Calculated properties

Formula; Space group; Case; Functional; Remark; Result
gaseous Zn(EtCp); -; name: (ethylcyclopentadienyl)zinc; binary-encounter-Bethe (BEB) theory on G0W0 levels//ωB97X-D3(BJ); not checked against measurements; "total electron-impact ionization cross section at 8 eV 0.0549 Å²; total electron-impact ionization cross section at 10 eV 0.999 Å²; total electron-impact ionization cross section at 12 eV 2.02 Å²; total electron-impact ionization cross section at 15 eV 4.24 Å²; total electron-impact ionization cross section at 20 eV 8.54 Å²; total electron-impact ionization cross section at 30 eV 14.8 Å²"
Al2O3 on GaN(0001); -; "N atom (bonded to 3 Ga at 1.84 Å; 2.3 Å from the defect's centre; 6.4 Å into the GaN from the interface at the N face (000-1) of GaN) at a Ga vacancy (charge -3; 4.2 Å into the GaN from the interface at the N face (000-1) of GaN) in a stack"; PBEsol ΔSCF on HSE06 geometries; "atoms' shifts narrowly missed their lab check; one small model of the interface; the glass has partly ordered"; "core-level N 1s binding-energy shift (relative to the mean line inside the GaN without the defect) -2.30 eV; initial-state part of the N 1s shift (relative to the mean line inside the GaN without the defect) -2.34 eV; final-state (screening) part of the N 1s shift (relative to the mean line inside the GaN without the defect) 0.04 eV"
amorphous mixed oxide of indium, gallium and zinc in the atomic proportions 1:3:6; -; "O atom (bonded to 1 In and 2 Zn; to 1 In, 1 Ga and 2 Zn without the defect; 2.79 Å from the defect) at interstitial H (charge -1; as a hydroxyl; nearest metals Zn at 2.3 Å, Zn at 2.4 Å, Ga at 2.6 Å, Zn at 2.6 Å and In at 3.0 Å)"; r2SCAN; "not checked against measurements; a learned potential made the glass; metals trap two of the electrons, and in HSE06 such forms are almost never as stable as charge +1; includes a lasting rearrangement of the glass; without the cell's charged background, about 0.2 eV higher per unit of positive charge; with the core hole its sign may differ"; "initial-state O 1s binding-energy shift (relative to its element's mean in the defect-free film) -0.93 eV; initial-state O 1s binding-energy shift (relative to the same atom without the defect) -0.52 eV"
bcc Mo Σ9 (221)[1-10] symmetric tilt grain boundary, N diffusion; -; -; RPBE; the same calculation in r2SCAN missed its lab check; "energy of the substitutional N above the most stable state of N there 0.43 eV; energy of the interstitial N above the most stable state of N there 0.00 eV"
reaction Ta((CH3)3CN)(N(CH3)2)3(NH2)* → Ta((CH3)3CN)(N(CH3)2)3* + NH2* on N-terminated ε-TaN(10-11); -; -; r²SCAN+rVV10//rev-vdW-DF2; the same calculation in rev-vdW-DF2 missed its lab check; activation barrier from the adsorbed reactant 0.23 eV
hexagonal Al3Ir; P6_3/mmc, hexagonal; freestanding [10-10]-oriented nanowire, 0.56 nm in diameter,, 12 atoms per unit cell, composition Al9Ir3; PBEsol + non-self-consistent spin-orbit coupling on rescaled r²SCAN geometries; partly reconstructed from the ideal cut; calculated band gap 0.07 eV
N vacancy close to the GaN(0001)/Al2SiO5 interface; -; GaN side of interface 2, the N-face (000-1) of GaN facing Al2SiO5, 0.8 Å in, 3 Ga and 1 Si neighbours; TASK; "one site in one model; includes a wider rearrangement of the stack; the same calculation in HSE06 missed its lab check"; "effective correlation energy U (charge +2) -0.13 eV; effective correlation energy U (charge +1) 2.89 eV; effective correlation energy U (charge 0) 0.00 eV; effective correlation energy U (charge -1) 0.82 eV"
clean amorphous HfO2 after replacing O with 2 F at 7.5 nm⁻²; -; recoil ejection of HfF from the surface, HfF kicked collectively along the outward normal, 1 Hf–O + 5 Hf–F bonds to the surface, Hf depth 2.21 Å below the top atom, cell area 1.19 nm², 0 K; HSE06 on r²SCAN geometries; "not checked against measurements; a learned potential made the glass"; frozen-atom removal energy (to take neutral HfF far away with every atom frozen) 22.39 eV